| Formula | Case | Method | Remark | Lowest of the three H vibrational frequencies with host atoms fixed [cm⁻¹] | Frequency of the second-lowest of the three hydrogen vibrational modes with the host held fixed [cm⁻¹] | Highest of the three H vibrational frequencies with host atoms fixed [cm⁻¹] |
|---|---|---|---|---|---|---|
| an extra H atom in amorphous Ta50Si20N30 | in one cell, at the most stable site, with nearby atoms Ta 1.88, Ta 1.91, Ta 1.95 Å away | r2SCAN | a learned potential made the glass | 886 | 1423 | 1556 |